gaseous Bi(NH2)3, name: triamidobismuth by PBE0-D3(BJ)//ωB97X-D3(BJ) (remark: not checked against measurements; the ion is at best metastable; a dipole-bound anion wouldn't show in this basis) → adiabatic electron affinity -0.02 eV
gaseous C2F3, name: trifluorovinyl radical by r2SCAN-D4//ωB97X-D3(BJ) (remark: this method's mean absolute error is over its lab check's limit) → adiabatic electron affinity 2.10 eV
gaseous SiF3(PMe3), name: trifluoro(trimethylphosphine)silicon by ωB97M-V//ωB97X-D3(BJ) (remark: not checked against measurements) → adiabatic electron affinity (the anion is in loosely held pieces) 2.30 eV
gaseous Rh(O)H, name: hydridooxorhodium by B2GP-PLYP-D3(BJ)//ωB97X-D3(BJ) (remark: not checked against measurements; a ground state's spin is unsure) → adiabatic electron affinity 1.72 eV, anion vertical detachment energy 2.25 eV
gaseous AlCpMe2, name: (cyclopentadienyl)dimethylaluminium by B2GP-PLYP-D3(BJ)//ωB97X-D3(BJ) (remark: not checked against measurements; the ion is at best metastable) → adiabatic electron affinity (the anion is rearranged) 0.02 eV, anion vertical detachment energy (the anion is rearranged) 1.05 eV
gaseous AlH(OMe)2, name: hydridodimethoxoaluminium by ωB97M-V//ωB97X-D3(BJ) (remark: not checked against measurements; the ion is at best metastable) → adiabatic electron affinity -0.11 eV, anion vertical detachment energy 0.86 eV
gaseous SiEtCl3, name: trichloro(ethyl)silane by r2SCAN-D4//ωB97X-D3(BJ) (remark: this method's mean absolute error is over its lab check's limit) → adiabatic electron affinity 0.45 eV
gaseous Mg(OAc)2, name: bis(acetato)magnesium by ωB97M-V//ωB97X-D3(BJ) (remark: not checked against measurements; the ion is at best metastable) → adiabatic electron affinity -0.25 eV, anion vertical detachment energy 0.60 eV